Calculated properties

| Crystal | Space group | Method | Result |
|---|---|---|---|
| Sc$_{6}$Sn$_{2}$O | P-3m1, trigonal | r²SCAN | ρ 4.84 g/cm³; ΔE vs. competing phases 6 meV per atom; E$_{coh}$ 4.87 eV atom⁻¹; total DOS at the Fermi energy 0.56 per eV per atom |
| Cs$_{2}$WOF$_{6}$ | Cm, monoclinic | HSE | ΔH$_{f}$ -2.82 eV atom⁻¹ |
| (10-14)-oriented Zr$_{2}$NbC$_{3}$ surface | P6$_{3}$/mmc, hexagonal | GGA-PBEsol | specific surface energy 2.54 J m⁻² |
| Hg5S4O14 | P-1 | the Bethe-Salpeter equation (on r2SCAN's bands) | BSE binding energy of the lowest singlet exciton 0.801 eV; energy of the lowest singlet exciton relative to the lowest triplet 1118.5 meV; polarization-maximized oscillator strength of the lowest bright excitonic transition 15.2 per nm³; first bright exciton's total oscillator strength 5.07 per nm³; energy difference ΔE between the first non-dark singlet state and the lowest singlet state 0.000 meV; first bright exciton energy above S$_{1}$ 0.000 meV |